| Compound | Symmetry | Case | Theory | Remark | Result |
|---|---|---|---|---|---|
| MgCoO2 | P3m1 | - | PET-OMat-S (machine-learned potential) | not the ground state; without LO-TO splitting | top optical phonon 511 cm-1 |
| tetragonal YAlAs₂ | P4/mmm | - | PBEsol | - | computed band gap 0.00 eV |
| tetragonal W₃MoO₁₂ | I4mm | - | HSE06@PBE | - | computed band gap 1.99 eV |
| orthorhombic Pb₂SbVO₆ | Pmm2 | under uniaxial strain of -0.5% in the [010] direction | PBEsol | - | longest distance from O to its first shell of neighbours 2.100 Å; mean transverse strain 0.150 % |
| orthorhombic GeTeO₄ | Cmmm | at 10 GPa | MS2 | - | mean electron mass 0.79 m_e |
| hexagonal LaPd₂ | P6/mmm | - | PBEsol | - | density of states within about 0.2 eV of the Fermi level 0.613 states/eV per atom; mean Fermi velocity 4.157 10⁵ m/s |
| rhombohedral Hf₄S₇Se | R3m | - | HSE06 | - | computed band gap 1.12 eV |
| trigonal GaBNAs | P3m1 | - | rev-vdW-DF2 | - | volume 14.4 Å³/atom |